Computed values

* SrCO3 (strontium carbonate) in P21/m, (010) slab, 5.1 Å thick: DFT (PBEsol) VBM depth below vacuum 6.32 eV
* Cd2Hg2ZnS5 in Cm, (010) slab, 4.1 Å thick: DFT (PBEsol) VBM depth below vacuum 5.79 eV
* ZrRhSb in F-43m: HSE06 hybrid DFT Voigt–Reuss–Hill shear modulus 73.71 GPa, Young's modulus E in the Hill approximation 190.9 GPa, single-crystal elastic constant C11 248.2 GPa, single-crystal elastic constant C12 108.5 GPa, single-crystal elastic constant C44 76.40 GPa, Poisson's ratio (Voigt–Reuss–Hill average) 0.295
* Ta3Mo in Fm-3m: DFT (PBEsol) cell volume per atom 17.0 Å3/atom